Simulation summary

When platinum-site magnesium (MgPt) (site 3 of 3) in platinum(II) sulfide (space group P4_2/m, #84) (sublattice concentration 1/16) is calculated with HSE06, the computed max. energy gap near E_F is 1.325 eV and the computed energy gap between occupied and unoccupied states is 1.325 eV. When undoped PtS (P42/mmc) is measured, the optical gap is 0.8 eV (300 K, direct).
We ran HSEsol on a neutral molybdenum antisite on the tellurium site (MoTe) (next to 1 Mo and 2 W) in a sheet of MoW2S4Te2 (27-atom supercell) and found that its computed max. energy gap near E_F is 1.353 eV, its computed energy gap between occupied and unoccupied states is 1.353 eV, its M_tot per cell is 2 μB and its largest atomic spin magnetic moment is 1.945 μB.
When nickel-site scandium (ScNi) in hexagonal perovskite barium nickelate (sublattice concentration 1/6) is calculated with HSE06, the computed max. energy gap near E_F is 2.955 eV, the computed energy gap between occupied and unoccupied states is 0.000 eV, the M_tot per cell is 1 μB and the largest atomic spin magnetic moment is 0.124 μB.
When ordered AlP0.25Sb0.75 (space group R3m, #160) is calculated with MGGAC, the computed max. energy gap near E_F is 1.394 eV and the computed energy gap between occupied and unoccupied states is 1.394 eV.
We ran r2SCAN+D3(BJ) on Sc3In2Ga2N7 (space group R3m) and found that its computed max. energy gap near E_F is 2.100 eV and its computed energy gap between occupied and unoccupied states is 2.100 eV.
We ran r2SCAN on CsBC4N4 (space group C2/c, #15) and found that its computed max. energy gap near E_F is 6.755 eV and its computed energy gap between occupied and unoccupied states is 6.755 eV.
We ran PBEsol+U on MgVO3 (space group Cmcm) (remark: doubtful) and found that its computed max. energy gap near E_F is 2.986 eV.
We ran B3PW91 on titanite-type TaAlCaO5 and found that its computed max. energy gap near E_F is 5.792 eV and its computed energy gap between occupied and unoccupied states is 5.792 eV.